Calculated properties

PBE0-D3(BJ)//ωB97X-D3(BJ) run on dissociative (e,2e) reaction of gas-phase CF3NO leading to atomic O and rearranged CF3N⁺, parent molecule: trifluoronitrosomethane finished: thermochemical onset at 0 K = 15.95 eV
PBEsol on r²SCAN geometries run on clean Si(100) surface with the p(2×2) buckled-dimer reconstruction, one impact of a neutral 12 eV He atom, incident along the normal, on a line that passes 1.79 Å from Si at the top and 0.84 Å from Si 1.4 Å below the top, slab at 0 K, at the moment of the greatest force on the projectile (remark: not checked against measurements; one trajectory, not a mean) finished: potential energy V (zero for the slab at rest with the projectile far away) = 5.63 eV
r2SCAN run on cubic carbon [Fd-3m], under (110)[1-10] shear, all other stress components relaxed finished: Cauchy shear stress τ under 1.4% shear deformation = 6.96 GPa, Cauchy shear stress τ under 3.5% shear deformation = 17.4 GPa, Cauchy shear stress τ under 7% shear deformation = 34.6 GPa, Cauchy shear stress τ under 10.5% shear deformation = 51.4 GPa, Cauchy shear stress τ under 14% shear deformation = 67.6 GPa, Cauchy shear stress τ under 17.5% shear deformation = 83.2 GPa
DD-PBE0 on HSE06 geometries run on wurtzite ZnO [P63mc], N on O's site, charge +1, spin 1, about C1 symmetry, nucleus: O with 4 Zn at 1.96 to 1.98 Å, 3.14 Å from the atom with the most spin (remark: this charge is never the stable one) finished: isotropic hyperfine parameter a for ¹⁷O = -2.52 MHz, A_dip(¹⁷O) (A∥ = A_iso + 2A_dip) = -3.13 MHz, e²qQ/h for ¹⁷O = -0.51 MHz, local spin population from Voronoi analysis = 0.032 electrons
r²SCAN+rVV10 run on α-cristobalite SiO2(101) at a single-silanol coverage of 4.9 groups/nm², etch step (*O)3Si(CH3) + H2O(g) → (*O)3Si(OH) + CH4(g) (H2O replacing CH3), in-plane cell area of 1.63 nm² finished: barrier ZPE correction (referenced to the adsorbed initial state) = -0.12 eV, ZPE correction to ETS (referenced to the separated reactants) = -0.02 eV, ΔZPE_ads (before reaction) = 0.1 eV, ΔZPE of reaction (isolated reactants to isolated products) = 0.03 eV
DLPNO-CCSD(T)/CBS//B3LYP-D4 plus ωB97M-V/SMD solvation run on SiHF(GeH3)2 + H2O → SiHF(OH)(GeH3) + GeH4 (in water), 1 M undissociated species in pure water, implicit solvent only (remark: checked against only a few measurements) finished: reaction Gibbs energy ΔrG at 25 °C = -92.5 kJ/mol
HSE06 run on Ni2ZrSn [Fm-3m], r2SCAN structure finished: ρ₀λ figure of merit in the constant-mean-free-path approximation = 15.7 ×10⁻¹⁶ Ω m²
transition-state theory on optB88-vdW//r²SCAN+rVV10 run on bare Mo(110), MoCl5 adsorbed on a full inhibitor layer of methanesulfonic acid (bound by MeSO3H → CH3SO3* + ½ H2; 5.9 per nm²), 1.54 nm² cell, gas at 10 Pa (remark: not checked against measurements; each molecule is taken to wait as the bound ion; the adsorbed precursor is ionized, so this holds only at about one per cell; with estimated vibrations) finished: log10(θ) at adsorption-desorption equilibrium for the intact molecule, 400 °C, reactions ignored = -3.5
r2SCAN run on a-InGaZnO4 obtained at a quenching rate of 3 K ps⁻¹, In atom (bonded to 4 O; to 5 O without the defect; 2.27 Å from the defect) at an O vacancy (charge +2; the missing O was bonded to 2 In, 1 Ga and 1 Zn; nearest metals In at 2.3 Å, Zn at 2.4 Å, In at 2.4 Å, Ga at 2.7 Å and Zn at 3.2 Å) (remark: not checked against measurements; a learned potential made the glass; without the cell's charged background, about 0.2 eV higher per unit of positive charge; with the core hole its sign may differ) finished: initial-state In 1s binding energy relative to the average for indium in the defect-free film = 0.65 eV, initial-state contribution to the In 1s binding energy shift, referenced to the same atom with no defect present = 0.60 eV
r2SCAN run on orthorhombic titanium disilicide [Fddd], one S atom captured by the Si monovacancy, S coordination: 5 Ti + 7 Si, incl. E_f of the Si vacancy, μ_S from S2(g), μ_Si from elemental Si (remark: not checked against measurements) finished: solution energy without ZPE correction = -0.84 eV, heat of solution with zero-point correction = -0.82 eV
B2GP-PLYP-D3(BJ)//ωB97X-D3(BJ) run on gas-phase dissociative electron attachment e⁻ + Mo(NtBu)2(OH) → Mo(NtBu)(OH) + NtBu⁻ (remark: not checked against measurements) finished: thermochemical onset at 0 K = 4.62 eV
HSE06 run on β-carborundum, C interstitial (C_i), 3C polytype, charge 0, spin 1, about D2d symmetry, nucleus: C with 1 C at 1.37 Å and 2 Si at 1.78 Å, part of the defect and with the most spin, mean of 2 alike finished: ¹³C hyperfine A-tensor eigenvalue closest to zero = -2.07 MHz, middle principal component of the carbon-13 HFC tensor (ordered by magnitude) = -14.7 MHz, largest-magnitude principal component of the carbon-13 HFC tensor = 74.1 MHz, core-polarization contribution to the ¹³C isotropic hyperfine coupling constant = -39.6 MHz
harmonic transition-state theory on r²SCAN+rVV10//rev-vdW-DF2 run on step in which adsorbed CH2CHCHCH2 and adsorbed O react to give adsorbed CH2CHCCH2 and adsorbed OH on Ru(10-15) (remark: the same calculation in rev-vdW-DF2 missed its lab check on barriers) finished: log10(kf/s⁻¹) at 200 °C, per site at unit coverages = -7.6, log10(kf/s⁻¹) at 300 °C, per site at unit coverages = -4.0, log10(kf/s⁻¹) at 400 °C, per site at unit coverages = -1.5, log10 kb (s⁻¹ per site, unit coverages) at 300 °C = 1.2
r²SCAN+rVV10//rev-vdW-DF2 run on CF3C(O)2CHC(CF3)O adsorbate on Ir(211) (remark: the same calculation in rev-vdW-DF2 missed its lab check) finished: formation energy (gas-phase reference states: H2O, CH4, HF, H2) = 8.82 eV
r²SCAN+rVV10 run on glassy Zn2SiO4, reaction Si-O + H2O → Si-OH + H-O of one molecule with one Si-O bond, one scissile bond (1.6 Å, chosen for a low TS), attacked Si center bound to 4 O, leaving-group O to 1 Si and 1 Zn at 109° to the scissile bond (remark: a learned potential made the glass; other bonds change too; the highest of 2 saddles) finished: zero-point correction to ETS, with the free gas and the empty glass as reference = 0.09 eV
ωB97X-D3(BJ) run on oxidative addition reaction PtCl2(CO) + HCl → PtHCl3(CO) in the gas phase finished: singlet TS entropy relative to isolated reactants (T = 298 K, p = 1 bar) = -140.8 J/(mol K), ZPE(TS) − ΣZPE(isolated reactants) for the singlet path = 3.1 kJ/mol
r²SCAN on r²SCAN+rVV10 geometries run on bare GaN(10-10) surface, C atom (in C5H7O2; bonded to O and 2 C; one of 2 alike) of reacted acetylacetone (enol) (split into C5H7O2 (on Ga) and H (on N)), surface coverage 1.01 nm⁻² (remark: other products may be lower; less sure, as electrons probably drifted into a level that the hole pulls down) finished: Bader charge of C with the core hole (hole charge included) = -0.39 e, Bader electron gain ΔN of the adsorbate in response to core ionization (overestimates the transferred charge) = 0.29
ωB97M-V//PBE0-D3(BJ) run on gaseous MnCp2 (remark: a ground state's spin is unsure) finished: spin multiplicity of the lowest-energy spin state = 6
rev-vdW-DF2 run on the reaction NH3* + F* → NH2* + HF* on Si-terminated NbSi2(10-12) (remark: not checked against measurements) finished: reaction energy relative to isolated adsorbed species, without coadsorbate interactions = 0.67 eV
r²SCAN+rVV10 run on adsorbate-free Y2O3(111) (bixbyite), top Y atom (originally bonded to 5 O) carrying 2 hfac (the surface has 2 H on its O atoms), cell area 1.94 nm² (remark: a state may be metastable) finished: Bader charge of the Y atom = 2.24 e, total net charge on the ligands (Bader) = -1.86 e, outward movement of the Y atom = 0.10 Å, length of the shortest bond between Y and a surface atom = 2.19 Å, number of surface bonds retained by the Y atom = 5
HSE06 run on H interstitial near the nitrided SiO2/4H-SiC interface on the polar (0001) and (000-1) faces, 1.2 Å into the amorphous SiO2 from interface 2, the C face, (000-1), of 4H-SiC against nitrided SiO2, bonded to 1 N at charge +1, bonded to 1 C at charge -1, Fermi level at the VBM of 4H-SiC, against H2 molecules (remark: one site in one model; its depth differs with its charge; not checked against measurements) finished: formation energy (q = +1) = -1.54 eV
r2SCAN run on N at the Ir(111)/α-quartz SiO2(0001) coincidence interface with O-terminated SiO2, Γ = 1/0.83 atoms/nm², 13:4 interface supercell, twisted by 13.9°, SiO2 lattice strained -0.4% and -0.4% (remark: not checked against measurements; an idealized interface, with no sites tried inside the SiO2; the partner has distorted; the fracture surfaces are metastable; the bare oxygen-rich face may have a lower form) finished: bulk-to-free-surface segregation energy of an interstitial solute in iridium, onto the Ir fracture surface (negative ⇒ segregation favoured) = -3.15 eV
ωB97M-V//r²SCAN+rVV10 run on amorphous Al2O3 with 7.2 OH per 100 Å² of surface, reaction O-H* + SiMe3Cl → O-SiMe3* + HCl (SiMe3Cl = chlorotrimethylsilane), supercell area of 1.11 nm² (remark: r2SCAN+rVV10 missed its lab check on barriers; a lower path may exist; one patch of a glass that a learned potential made; other bonds change too; the slab has a lower form) finished: transition-state energy relative to the adsorbed state = 0.50 eV, ETS − E(separated reactants) = -0.25 eV, maximum barrier from a local minimum on the reaction path = 0.86 eV
r²SCAN+rVV10 run on one Nb atom on a free-standing pristine HfS2 monolayer with the octahedral 1T structure (remark: not checked against measurements) finished: barrier to cross the sheet from its landing position = 3.10 eV
LAK on r²SCAN geometries run on amorphous In-Ga-Zn oxide (In:Ga:Zn = 2:1:1), O vacancy holding one H (charge 0; as H on metal; the missing O was bonded to 3 In and 1 Ga; nearest metals In at 1.8 Å, In at 2.4 Å, Ga at 2.5 Å, In at 3.5 Å and In at 3.6 Å) (remark: not checked against measurements; a learned potential made the glass; this form is never the stable one in HSE06) finished: RMS field spread σB of the whole In, Ga and H EPR hyperfine pattern about its center of gravity = 42.6 mT, overall ESR hyperfine broadening from In, Ga and H nuclei (standard deviation σ, single dominant nucleus excluded) = 15.2 mT, unpaired-spin participation ratio relative to the cell size (about 170 atoms) = 0.041
r2SCAN run on bcc Mo(001) / 4 atomic planes of rock-salt TiN(001) / bcc Mo(001) junction, lowest layer listed first, strain within 2.6%, close-packed rows parallel (remark: an idealized interface) finished: d between underlying molybdenum and TiN = 2.00 Å, smallest molybdenum-nitrogen distance between the lower Mo and the TiN = 2.05 Å, smallest molybdenum-titanium distance between the lower Mo and the TiN = 2.92 Å
transition-state theory on optB88-vdW//r²SCAN+rVV10 run on bare W(110), tetrakis(dimethylamido)zirconium adsorbed on a full inhibitor layer of acetic acid (bound by AcOH → C2H3O2* + ½ H2; 7.4 per nm²), 1.48 nm² cell (remark: not checked against measurements; with estimated vibrations) finished: log10 of the rate coefficient for molecular desorption in s⁻¹ at 150 °C = 11.0, log10 of the rate coefficient for molecular desorption in s⁻¹ at 250 °C = 12.5
r²SCAN with HSE06 band edges run on monoclinic hafnium dioxide, Ta at an interstitial site (Ta_i), Δμi = 0 for all elements, relative to the elemental phases (remark: a lower state may be missing; an unsure finite-size correction; not checked against measurements) finished: defect formation energy E^f for a mid-gap Fermi level = 3.09 eV, most stable charge state with the Fermi level at midgap = 4 e
CCSD(T)//PBE0-D3(BJ) run on gas-phase reaction B(NEt2)3 + H2S → B(NEt2)2(SH) + HNEt2 (remark: not checked against measurements; the barrier from the reactants' complex may be much higher) finished: ΔH‡ (298 K), one step, relative to separated reactants = 72.5 kJ/mol
PW6B95-D3(BJ)//ωB97X-D3(BJ) run on gas-phase reaction Ti(N(CH3)2)4 + cyclo[CH2SiH2CH2SiH2] → Ti(CH2SiH2CH2SiH2N(CH3)2)(N(CH3)2)3, second reactant: a molecular model of a carbosilane ring of two Si; surface modeled: a low-k organosilicate (remark: not checked against measurements) finished: enthalpy change of the reaction at 298 K = -62.7 kJ/mol
PBEsol run on polar orthorhombic (Pca21) HfO2 with Al on 3.12% of the cation sites and F on 1.56% of the anion sites, stress-free, one quasi-random Hf31AlO63F cell, single domain, axis 1 the long one and 3 along the polarization as counted from fluorite (remark: not checked against measurements) finished: elastic stiffness coefficient c44 (Voigt notation) = 88 GPa, elastic stiffness coefficient c55 (Voigt notation) = 86 GPa, elastic stiffness coefficient c66 (Voigt notation) = 125 GPa
LC-ωPBE-D3(BJ)/SMD//B3LYP-D4 run on aqueous cleavage of the Si-Si bond of Si(SiH3)(PH2)(OH)-SiH3 (a cluster model of silicon with phosphorus) by OH⁻, 1 M etchant, 3 more waters treated explicitly, associative channel (remark: this method missed its lab check) finished: Gibbs free energy change from the separated reactants to the product complex at 25 °C = -90.9 kJ/mol